[r²SCAN ΔSCF on r²SCAN+rVV10 geometries] Cu2O(111) (clean surface), Si atom (in ClH2Si; bonded to 2 H and Cl, and to O of the surface) of reacted SiH2Cl2 (split into ClH2Si (on Cu and O) and Cl (on Cu)), adsorbed at a surface density of 0.81 × 10¹⁴ per cm² (remark: its lab check passed, but had no case like this; another termination may be more stable; the surface is metastable, as it has a lower form; includes a rearrangement of the slab; other products may be lower; less sure, as electrons probably drifted into a level that the hole pulls down): BE(Si 2p3/2) relative to E_vac of the surface prior to adsorption (single-line experimental calibration) = 107.38 eV
[r²SCAN ΔSCF on r²SCAN+rVV10 geometries] bare (111)-oriented copper surface, Si atom (bonded to 3 O and C) of intact adsorbed SiPh(OMe)3, adsorbed at a surface density of 0.67 × 10¹⁴ per cm² (remark: its lab check passed, but had no case like this): Si 2p3/2 BE (vs. EF, one-point calibration to experiment) = 102.43 eV
[HSE06 ΔSCF on r²SCAN+rVV10 geometries] Cl:Si0.5Ge0.5(100)-(2×1) with both atoms of every dimer singly Cl-terminated, surface Si atom (bonded to Cl and 2 Ge, and to F of the adsorbate; 1.2 Å below the adsorbate-free surface's top heavy atom) beside reacted F2 (split into 2 × F (on Si)), adsorbed at a surface density of 0.82 × 10¹⁴ per cm² (remark: one random arrangement of the alloy; other products may be lower): BE(Si 2p3/2) relative to E_vac of the surface prior to adsorption (single-line experimental calibration) = 107.21 eV, XPS chemical shift of Si 2p3/2 from the substrate component = 1.78 eV
[RPBE ΔSCF on r²SCAN+rVV10 geometries] bare C54-TiSi2(001), surface Si atom (bonded to 2 Si and 4 Ti, and to W of the adsorbate; 0.1 Å above the adsorbate-free surface's top heavy atom; one of 2 alike) beside reacted WCl6 (split into Cl3W (on Si and Ti) and 3 × Cl (on Ti)), coverage 0.64 per nm² (remark: its lab check passed, but had no case like this; the thin slab distorts; the surface is metastable, as it has a lower form; other products may be lower): Si 2p3/2 BE (vs. EF, one-point calibration to experiment) = 98.97 eV, XPS chemical shift of Si 2p3/2 from the substrate component = -0.11 eV
[PBEsol ΔSCF on r²SCAN+rVV10 geometries] silanol-terminated SiO2 (α-cristobalite, (101) face) with 4.9 single ≡Si–OH sites per nm², Si atom (in C6H18ClGaSbSi2; bonded to 3 C and Sb; one of 2 alike) of the adsorbed product of the step O-GaCl2* + Sb(SiMe3)3 → O-GaCl(Sb(SiMe3)2)* + SiMe3Cl (earlier: GaCl3 monomer binds at O-H and loses Cl as HCl), adsorbed at a surface density of 0.61 × 10¹⁴ per cm² (remark: its lab check passed, but had no case like this; the product may have lower forms; less sure, as electrons probably drifted into a level that the hole pulls down): BE(Si 2p3/2) relative to E_vac of the surface prior to adsorption (single-line experimental calibration) = 105.56 eV, XPS chemical shift of Si 2p3/2 from the substrate component = -2.84 eV
[PBEsol ΔSCF on r²SCAN+rVV10 geometries] bare β-Si3N4(0001), surface Si atom (bonded to 3 N, and to F of the adsorbate; 0.2 Å below the adsorbate-free surface's top heavy atom; Si-N 1.72 to 1.78 Å, Si-adsorbate F 1.56 Å) beside reacted SF6 (split into F2S (on N) and 4 × F (on Si)), coverage 0.67 per nm² (remark: its lab check passed, but had no case like this; the surface is metastable, as it has a lower form; other products may be lower): BE(Si 2p3/2) relative to E_vac of the surface prior to adsorption (single-line experimental calibration) = 107.93 eV, XPS chemical shift of Si 2p3/2 from the substrate component = 1.20 eV
[RPBE ΔSCF on r²SCAN+rVV10 geometries] bare (111)-oriented palladium surface, Si atom (in C6H18N3Si; bonded to 3 N, and to 2 Pd of the surface) of reacted SiH(NMe2)3 (split into C6H18N3Si (on Pd) and H (on Pd)), adsorbed at a surface density of 0.95 × 10¹⁴ per cm² (remark: its lab check passed, but had no case like this; other products may be lower): Si 2p3/2 BE (vs. EF, one-point calibration to experiment) = 100.84 eV
[r²SCAN ΔSCF on r²SCAN+rVV10 geometries] AlN(10-10) fully covered with Al-OH and N-H groups (one OH per top Al, one H per top N), Si atom (in SiH3; bonded to 3 H, and to O of the surface) of the adsorbed product of the step O-H* + SiH3(NiPr2) → O-SiH3* + HNiPr2, adsorbed at a surface density of 1.08 × 10¹⁴ per cm² (remark: its lab check passed, but had no case like this; the surface is metastable, as it has a lower form; the product may have lower forms): BE(Si 2p3/2) relative to E_vac of the surface prior to adsorption (single-line experimental calibration) = 106.13 eV
[PBEsol ΔSCF on r²SCAN+rVV10 geometries] Si(100)-(2×1) slab with one OH at the same end of every dimer in a row and one H at the opposite end, surface Si atom (bonded to H and 2 Si, and to Sn of the adsorbate; 1.6 Å below the adsorbate-free surface's top heavy atom) beside reacted SnCl4 (split into Cl3Sn (on Si) and Cl (on Si)), adsorbed at a surface density of 0.85 × 10¹⁴ per cm² (remark: its lab check passed, but had no case like this; the surface is metastable, as it has a lower form; other products may be lower): BE(Si 2p3/2) relative to E_vac of the surface prior to adsorption (single-line experimental calibration) = 104.26 eV, XPS chemical shift of Si 2p3/2 from the substrate component = 0.55 eV
[PBEsol ΔSCF on r²SCAN+rVV10 geometries] bare W(110), Si atom (in C8H21N2Si; bonded to 2 H and 2 N, and to 2 W of the surface) of reacted SiH2(NEt2)2 (split into C8H21N2Si (on W) and H (on W)), coverage 0.67 per nm² (remark: its lab check passed, but had no case like this; other products may be lower): Si 2p3/2 BE (vs. EF, one-point calibration to experiment) = 100.66 eV
[r²SCAN ΔSCF on r²SCAN+rVV10 geometries] monoclinic HfO2(-111) hydroxylated to 2.3 bridged and 2.3 terminal OH groups/nm², Si atom (in H3OSi; bonded to 2 H and O, and to 2 O of the surface) of the adsorbed product of the step O-SiH2(NEt2)* + H2O → O-SiH2(OH)* + HNEt2 (earlier: SiH2(NEt2)2 binds at O-H and loses NEt2 as HNEt2), adsorbed at a surface density of 0.76 × 10¹⁴ per cm² (remark: its lab check passed, but had no case like this; the product may have lower forms): BE(Si 2p3/2) relative to E_vac of the surface prior to adsorption (single-line experimental calibration) = 106.65 eV
[PBEsol ΔSCF on r²SCAN+rVV10 geometries] NiSi(010) (clean surface, Pnma indexing, b = shortest axis), surface Si atom (bonded to 4 Ni and Si, and to Ti of the adsorbate; 0.1 Å below the adsorbate-free surface's top heavy atom) beside reacted TiBr4 (split into Br3Ti (on Ni and Si) and Br (on Si)), adsorbed at a surface density of 0.89 × 10¹⁴ per cm² (remark: its lab check passed, but had no case like this; the thin slab distorts; the surface is metastable, as it has a lower form; other products may be lower): Si 2p3/2 BE (vs. EF, one-point calibration to experiment) = 99.26 eV, XPS chemical shift of Si 2p3/2 from the substrate component = -0.50 eV
[PBEsol ΔSCF on r²SCAN+rVV10 geometries] bare (110)-oriented molybdenum surface, Si atom (bonded to 3 O and C) of intact adsorbed (3-aminopropyl)triethoxysilane, adsorbed at a surface density of 0.65 × 10¹⁴ per cm² (remark: its lab check passed, but had no case like this): Si 2p3/2 BE (vs. EF, one-point calibration to experiment) = 102.47 eV
[RPBE ΔSCF on r²SCAN+rVV10 geometries] Ru(0001) with one hcp-bound O atom per four top-layer Ru atoms (2×2 periodicity), Si atom (in C4H11NSi; bonded to H and N, and to O and Ru of the surface) of reacted SiH3(NEt2) (split into C4H11NSi (on O and Ru) and 2 × H (on Ru)), adsorbed at a surface density of 0.99 × 10¹⁴ per cm² (remark: its lab check passed, but had no case like this; other products may be lower): Si 2p3/2 BE (vs. EF, one-point calibration to experiment) = 100.18 eV
[r²SCAN ΔSCF on r²SCAN+rVV10 geometries] bare, distorted (100) surface of cubic TaN, Si atom (bonded to 3 H and N, and to N of the surface) of intact adsorbed SiH3(NiPr2), adsorbed at a surface density of 0.65 × 10¹⁴ per cm² (remark: its lab check passed, but had no case like this; the thin slab distorts; the surface is metastable, as it has a lower form; the slab is probably too thin, so it may be 0.4 eV off; at best metastable, as a reacted form is lower): Si 2p3/2 BE (vs. EF, one-point calibration to experiment) = 101.79 eV
[PBEsol ΔSCF on r²SCAN+rVV10 geometries] 4H-SiC slab with a bare (11-20) face, surface Si atom (bonded to 3 C, and to O of the adsorbate; 0.1 Å below the adsorbate-free surface's top heavy atom; one of 3 alike) beside adsorbed atomic O, adsorbed at a surface density of 0.93 × 10¹⁴ per cm² (remark: a bond of the surface opens): BE(Si 2p3/2) relative to E_vac of the surface prior to adsorption (single-line experimental calibration) = 106.10 eV, XPS chemical shift of Si 2p3/2 from the substrate component = 0.53 eV
[HSE06 ΔSCF on r²SCAN+rVV10 geometries] clean Ge(100)-p(2×2) with buckled dimers, Si atom (in Cl5Si2; bonded to 2 Cl and Si, and to Ge of the surface) of reacted Si2Cl6 (split into Cl5Si2 (on Ge) and Cl (on Ge)), adsorbed at a surface density of 0.78 × 10¹⁴ per cm² (remark: its lab check passed, but had no case like this; other products may be lower): BE(Si 2p3/2) relative to E_vac of the surface prior to adsorption (single-line experimental calibration) = 106.50 eV